Computed values

We ran PBEsol on Sc2AsP (P4/mmm) and found that its highest zone-centre vibration of the computed cell is 295.8 cm⁻¹ and its energy of mixing from ScAs and ScP in the Fm-3m structure is 11.58 meV/atom.